DFT results

With PBEsol+SOC, we obtain for CsTiSe2 (space group C2/c) (-3% biaxial strain in the (100) plane) a maximum site-projected spin moment of 0.820 μ_B and a largest orbital moment magnitude on any atom of 0.008 μ_B.